When a neutral Ge vacancy (site 6 of 9) in Ge3Si (P3m1) (48-atom cell) is calculated with DFT (PBEsol) (remark: doubtful: the k-mesh, or the interpolation on it, may be too coarse), the mean outward relaxation of the nearest neighbours around the defect is -0.382 Å and the maximum displacement of a host atom from its unrelaxed position is 0.403 Å.
When a neutral germanium vacancy (site 1 of 5) in monoclinic ordered Ge2.5Si0.5N4 (Pm, monoclinic) (simulation box of 28 atoms) is calculated with DFT (PBEsol), the mean outward relaxation of the nearest neighbours around the defect is 0.073 Å and the maximum displacement of a host atom from its unrelaxed position is 0.196 Å.
When a neutral nitrogen vacancy (next to 2 La and 4 Sc) in orthorhombic Sc3LaN4 (Cmmm, orthorhombic) (simulation box of 32 atoms) is calculated with DFT (PBE), the mean outward relaxation of the nearest neighbours around the defect is 0.113 Å and the maximum displacement of a host atom from its unrelaxed position is 0.255 Å.
When a neutral Ge vacancy in GeSi9 (R3m) (40-atom cell) is calculated with DFT (PBEsol), the mean outward relaxation of the nearest neighbours around the defect is -0.321 Å and the maximum displacement of a host atom from its unrelaxed position is 0.509 Å.
When a neutral germanium-on-ruthenium antisite defect in cubic RuGe (Pm-3m, cubic) (simulation box of 32 atoms) is calculated with DFT (r2SCAN), the mean outward relaxation of the nearest neighbours around the defect is 0.075 Å and the maximum displacement of a host atom from its unrelaxed position is 0.075 Å.
We ran DFT (PBEsol) on a neutral N vacancy (next to 2 Nb and 4 Zr) in ZrNbN2 (Pmma) (32-atom cell) and found that its mean outward relaxation of the nearest neighbours around the defect is 0.026 Å and its maximum displacement of a host atom from its unrelaxed position is 0.065 Å.
When a neutral molybdenum vacancy (site 2 of 2) in delta-molybdenum mononitride (P63mc, hexagonal) (simulation box of 32 atoms) is calculated with DFT (PBEsol), the mean outward relaxation of the nearest neighbours around the defect is -0.001 Å and the maximum displacement of a host atom from its unrelaxed position is 0.121 Å.
We ran DFT (PBEsol) on a neutral oxygen vacancy in ReO3-type molybdenum trioxide (Pm-3m, cubic) (simulation box of 32 atoms) and found that its mean outward relaxation of the nearest neighbours around the defect is 0.101 Å and its maximum displacement of a host atom from its unrelaxed position is 0.104 Å.
We ran DFT (PBEsol) on a neutral Ti vacancy in TiZrN2 (P4/mmm) (32-atom cell) and found that its mean outward relaxation of the nearest neighbours around the defect is 0.121 Å and its maximum displacement of a host atom from its unrelaxed position is 0.121 Å.
When a neutral rhenium vacancy in rhombohedral Ag2ReCl6 (R-3, rhombohedral) (simulation box of 36 atoms) is calculated with rVV10 (remark: not the ground state), the mean outward relaxation of the nearest neighbours around the defect is 0.355 Å and the maximum displacement of a host atom from its unrelaxed position is 1.114 Å.
When a neutral cobalt-on-zinc antisite defect (site 1 of 3) in cubic Zn11Co2 (I-43m, cubic) (simulation box of 26 atoms) is calculated with DFT (PBEsol), the mean outward relaxation of the nearest neighbours around the defect is -0.059 Å and the maximum displacement of a host atom from its unrelaxed position is 0.137 Å.
When a neutral aluminum-on-gallium antisite defect (site 3 of 3) in rhombohedral ordered Ga1.5Al0.5O3 (R3, rhombohedral) (simulation box of 40 atoms) is calculated with DFT (PBEsol), the mean outward relaxation of the nearest neighbours around the defect is -0.052 Å and the maximum displacement of a host atom from its unrelaxed position is 0.064 Å.
When a neutral Al-on-Cu antisite in NiCuAl (Imm2) (27-atom cell) is calculated with DFT (PBE), the mean outward relaxation of the nearest neighbours around the defect is 0.011 Å and the maximum displacement of a host atom from its unrelaxed position is 0.172 Å.
We ran r²SCAN+D3(BJ) on a neutral sulfur-on-selenium antisite defect in monoclinic Sb6SSe2Te6 (Cm, monoclinic) (simulation box of 30 atoms) and found that its mean outward relaxation of the nearest neighbours around the defect is -0.048 Å and its maximum displacement of a host atom from its unrelaxed position is 0.056 Å.
When a neutral aluminum-on-nickel antisite defect in orthorhombic Al4NiTi (Amm2, orthorhombic) (simulation box of 36 atoms) is calculated with DFT (PBEsol), the mean outward relaxation of the nearest neighbours around the defect is 0.046 Å and the maximum displacement of a host atom from its unrelaxed position is 0.159 Å.
When a neutral Al vacancy in Ag3Cu3AlSn (Pm) (32-atom cell) is calculated with DFT (r2SCAN), the mean outward relaxation of the nearest neighbours around the defect is 0.015 Å and the maximum displacement of a host atom from its unrelaxed position is 0.173 Å.